| crystal | space group | functional | remark | result |
|---|---|---|---|---|
| Mn₃PtSi₄ | R3, rhombohedral | r2SCAN | the magnetic order is undecided | net moment 0.78 μB/atom |
| Ca₆GaGeN₂ | Fm3̄m, cubic | PBEsol | - | shear modulus 45 GPa; Young's modulus 107 GPa |
| YBe[BO₃(OH)](OH) | P2₁, monoclinic | r2SCAN+rVV10 | - | volume 8.2 Å³/atom |
| Er2O2(SeO4) | I41/acd | r2SCAN+rVV10 | - | density 7.80 g/cm³ |